Mg2In2O5 (P63/mmc) was studied in TASK, where its strong-absorption edge at α = 10 × 10⁴ cm⁻¹ equals 4.609 eV, its reflectance (589 nm) equals 7.537 %, its refractive index n (λ = 589 nm) equals 1.757, its imaginary refractive index (589 nm) equals 0.000, its refractive index n (λ = 193 nm) equals 1.770 and its imaginary refractive index (193 nm) equals 0.351.
Within HSE, SrLi2GeSe4 (I-42m) is found to have a strong-absorption edge at α = 10 × 10⁴ cm⁻¹ of 3.847 eV, a reflectance (589 nm) of 17.19 %, a refractive index n (λ = 589 nm) of 2.417, an imaginary refractive index (589 nm) of 0.000, a refractive index n (λ = 193 nm) of 2.632 and an imaginary refractive index (193 nm) of 1.842.
InAgCdMgS4 (Cm) (shear strain of +5.4% between the [001] and [010] directions) was studied in MS0, where its strong-absorption edge at α = 10 × 10⁴ cm⁻¹ equals 3.268 eV, its reflectance (589 nm) equals 17.80 %, its refractive index n (λ = 589 nm) equals 2.445, its imaginary refractive index (589 nm) equals 0.171, its refractive index n (λ = 193 nm) equals 2.232 and its imaginary refractive index (193 nm) equals 1.286.
Within HLE17, GaNaTe2 (P-4m2) ((001) biaxial strain, ε = +1%) is found to have a strong-absorption edge at α = 10 × 10⁴ cm⁻¹ of 2.681 eV, a reflectance (589 nm) of 21.54 %, a refractive index n (λ = 589 nm) of 2.724, an imaginary refractive index (589 nm) of 0.142, a refractive index n (λ = 193 nm) of 2.214 and an imaginary refractive index (193 nm) of 1.561.
Within revPBE0, Li2SiSe3 (Cmc21) is found to have a strong-absorption edge at α = 10 × 10⁴ cm⁻¹ of 4.651 eV, a reflectance (589 nm) of 13.79 %, a refractive index n (λ = 589 nm) of 2.182, an imaginary refractive index (589 nm) of 0.000, a refractive index n (λ = 193 nm) of 2.767 and an imaginary refractive index (193 nm) of 0.955.
Within r²SCAN, CuZn5SiO8 (Immm) is found to have a strong-absorption edge at α = 10 × 10⁴ cm⁻¹ of 3.659 eV, a reflectance (589 nm) of 14.33 %, a refractive index n (λ = 589 nm) of 2.191, an imaginary refractive index (589 nm) of 0.217, a refractive index n (λ = 193 nm) of 2.124 and an imaginary refractive index (193 nm) of 0.752.
Within evGW0@r²SCAN, aluminum tetraoxycarbide (Cmc21) (shear strain of +6.75% between the [010] and [100] directions) is found to have a strong-absorption edge at α = 10 × 10⁴ cm⁻¹ of 7.159 eV, a reflectance (589 nm) of 6.605 %, a refractive index n (λ = 589 nm) of 1.692, an imaginary refractive index (589 nm) of 0.000, a refractive index n (λ = 193 nm) of 2.000 and an imaginary refractive index (193 nm) of 0.017. When unstrained Al4CO4 (orthorhombic) is measured, the refractive index is 1.985 (at 589 nm, least principal value).
cubic SrTiO3 (Pm-3m) (+1.5% shear strain between [001] and [110]) was studied in OFR2, where its strong-absorption edge at α = 10 × 10⁴ cm⁻¹ equals 2.752 eV, its reflectance (589 nm) equals 21.90 %, its refractive index n (λ = 589 nm) equals 2.759, its imaginary refractive index (589 nm) equals 0.001, its refractive index n (λ = 193 nm) equals 1.826 and its imaginary refractive index (193 nm) equals 0.748. Experimentally, unstrained SrTiO3 (Pm-3m) has a refractive index of 2.49 (average index, visible).